| compound | system | functional | remark | log10 of the Eyring rate constant per bond (s⁻¹) at 80 °C and 1 M etchant |
|---|---|---|---|---|
| the aqueous cleavage of the Ge-O bond of GeCl2(OH)-OGeH3 (a cluster model of GeO2) by F⁻ | 3 further explicit waters, etchant at 1 mol/L, associative path | r2SCAN-D4/SMD//B3LYP-D4 | this method missed its lab check; the change with temperature is unreliable | 7.7 |
| NH3-assisted hydrolysis of the Mo–O bond in the MoO3 cluster model MoO2(OH)-OMoO2OH in aqueous solution | 3 extra explicit H2O, [etchant] = 1 M, hydrolysis pathway | PBE0-D3(BJ)/SMD//B3LYP-D4 | this method missed its lab check; the change with temperature is unreliable; the metal has fewer neighbors than in many solids, so may react far more easily than its film; the metal may hold too few waters; ωB97M-V's barriers on metals are below measured ones; forms with a further bridge, which can be much lower, were left out | 6.4 |